Simulation summary

- In-site-doped InP (F-43m) with 3.1×10²⁰ Cd atoms per cm³ (1.56% of that sublattice), regular array of uncharged dopant atoms, r2SCAN+rVV10-optimized cell of the undoped host, spin-orbit effects omitted: TASK on r²SCAN geometries (remark: not checked against measurements) penetration of the Fermi level into the valence band 0.112 eV, conduction band minimum relative to the Fermi level 1.898 eV
- formation of [TiO(C2H4NO2)(OH)3(H2O)]²⁻ from [TiO(OH)4]²⁻ and C2H5NO2 in aqueous solution, ligand, in any protonation state: glycinate: ωB97M-V/SMD//B3LYP-D4 with 12 explicit outer waters (remark: not checked against measurements, and ωB97M-V/SMD's mean absolute error on binding constants is 1.8 log units) common logarithm of the reaction equilibrium constant at 25 °C 2.1, standard molar Gibbs energy of reaction at 25 °C -12.1 kJ mol⁻¹
- amorphous InGaZnO4 of low density (5.24 g/cm³), Zn atom (neighbours O at 1.90 and 2.03 Å; H at 1.57 and 1.91 Å; nearest metal Ga at 3.01 Å; 1.57 Å from the defect) at an O vacancy holding two H (charge 0; as two H on metals; the missing O was bonded to 1 In, 1 Ga and 1 Zn; nearest metals Ga at 1.7 Å, Zn at 1.8 Å, In at 2.7 Å, Zn at 2.8 Å and In at 3.5 Å): DFT (r2SCAN) (remark: such values missed their lab check; a learned potential made the glass; the sign means little, as η is near 1) C_Q(⁶⁷Zn) -32.2 MHz, electric-field-gradient (EFG) asymmetry η 1
- MoF6 adsorbed on bare Ti(0001), coverage 0.84 per nm², reacted: split into MoF2 (on Ti) and 4 × F (on Ti), 4 Mo-F bonds opened: rev-vdW-DF2 (remark: the same calculation in r2SCAN+rVV10 missed its lab check; the program warned about an electronic state; other products may be lower) reactive chemisorption energy, gas-phase reference (negative = exothermic) -12.70 eV
- C at the coincidence interface of Ru(0001) with N-terminated wurtzite AlN(000-1), one solute atom per 0.76 nm², matched at 4:3 surface cells, rotated by 30°, AlN strained by 0.5% and 0.5%: DFT (PBEsol) (remark: not checked against measurements; an idealized interface, with no sites tried inside the AlN) min E_seg vs. interstitial solute in bulk Ru (E_seg < 0: segregation favored) -0.59 eV
- GaAs in F-43m, cubic, manganese replacing gallium at the intrinsic stacking fault on the (111) plane, net charge -1, measured from its energy in the bulk on whichever side of the polar fault is lower in energy: HSE06 on r²SCAN geometries (VASP) (remark: not checked against measurements; uncertain by about 0.005 eV from the potential step across the fault) site energy ΔE in a hexagonal (h) stacking environment, 0.4 Å from the centre of the planar defect towards the cation-terminated face -0.032 eV, E_site (hexagonal stacking, 2.9 Å from the fault midplane toward the anion face) -0.024 eV
- the aqueous oxidation of the Si-H bond of SiH2(SiH3)-H (a cluster model of silicon) by H2O2, 3 further explicit waters, etchant at 1 mol/L, one-step oxidation: ωB97M-V/SMD//B3LYP-D4 (remark: this method missed its lab check; the change with temperature is unreliable) maximum Gibbs energy rise from the reactants or any minimum to a later transition state at 80 °C 154.3 kJ mol⁻¹, log10 of the per-bond transition state theory rate in s⁻¹ at 80 °C in 1 M etchant -10.0
- gas-phase reaction SiMe3(OEt) → SiHMe3 + MeCHO: ωB97M-V//PBE0-D3(BJ) (remark: not checked against measurements) Δ‡H at 298 K (one step) 298.0 kJ mol⁻¹, activation Gibbs energy ΔG‡ at 298 K and 1 bar for a single step 301 kJ mol⁻¹, activation Gibbs energy ΔG‡ at 500 K and 1 bar for a single step 301 kJ mol⁻¹, activation Gibbs energy ΔG‡ at 700 K and 1 bar for a single step 302 kJ mol⁻¹
- the reaction CH3OH* + O* → CH3O* + OH* on W(110): rev-vdW-DF2 (remark: not checked against measurements) ΔEr (each adsorbed species calculated separately) -0.19 eV
- charge-compensated Sc-doped tetragonal Hf0.5Zr0.5O2 (P42/nmc) with Sc on 6.25% of cation sites and vacancies on 1.56% of O sites, in-plane lattice fixed to the polar phase's (001) plane at -3% biaxial strain, most stable orientation of this phase, one Hf15Zr15Sc2O63 special quasirandom structure: DFT (r2SCAN) (remark: the same calculation in r2SCAN+rVV10 missed its lab check) mean strain-clamped static permittivity, electronic plus ionic 48.6, static relative permittivity perpendicular to the film (constant strain, fourfold axis normal to the film) 18.3, lowest principal clamped static permittivity ε^S 18.3, intermediate principal value of the clamped static dielectric tensor 54.2, ε_max^S (static, largest principal value) 73.5
- first transition state in the aqueous cleavage of the Si-O bond of Si(OH)3-OSi(OH)3 (a cluster model of SiO2) by water (helped by acetic acid), 3 further explicit waters, etchant at 1 mol/L, associative path; at this point: Si-O forms and 2 H transfers: B3LYP-D4/C-PCM Si–O distance to the leaving group 1.742 Å, magnitude of the imaginary vibrational frequency 471 1/cm, incipient Si–O bond length 1.809 Å, angle between the forming bond and the leaving-group bond 176 °
- amorphous gallium zinc oxide with an atomic Ga:Zn ratio of 5:1, Ga atom (bonded to 4 O; 3.66 Å from the defect) at an O vacancy (charge 0; the missing O was bonded to 3 Ga; nearest metals Ga at 1.6 Å, Ga at 1.6 Å, Ga at 2.3 Å, Ga at 3.3 Å and Ga at 3.7 Å): HSE06 on r²SCAN geometries (remark: such values missed their lab check; a learned potential made the glass; the sign means little, as η is near 1) ⁷¹Ga quadrupole coupling C_Q (eQV_zz/h) -16.7 MHz
- the reaction Ti(CH3)Cl* → Ti(CH3)* + Cl* on Si-terminated C54-TiSi2(111): optB88-vdW//rev-vdW-DF2 (remark: the same calculation in rev-vdW-DF2 missed its lab check) energy barrier for the surface reaction from the adsorbed initial state 0.80 eV
- Pca2₁ HfO2 with Y on 3.12% and Nb on 3.12% of the cation sites, no applied stress, Hf30YNbO64 quasirandom supercell (one configuration), homogeneous reversal via polar-spacer layer interchange: DFT (PBEsol) (remark: the same calculation in r2SCAN+rVV10 missed its lab check; another path to the same state is lower; real films switch at far lower fields) intrinsic coercive field from max. dE/dP along the path, forward switching 15.2 MV/cm, intrinsic coercive field from max. dE/dP along the path, backward switching 15.8 MV/cm
- gas-phase dissociative ionization e⁻ + GeMe3Et → GeMe2Et⁺ + CH3 + 2 e⁻: B2GP-PLYP-D3(BJ)//ωB97X-D3(BJ) (remark: not checked against measurements) reaction threshold energy from thermochemistry at 0 K 9.56 eV
- Al(CH3)3Br* → Al(CH3)3* + Br* step on the Al-terminated γ-TiAl(110) slab: rev-vdW-DF2 (remark: this method puts whole depositions too far uphill) ΔEr (each adsorbed species calculated separately) -0.28 eV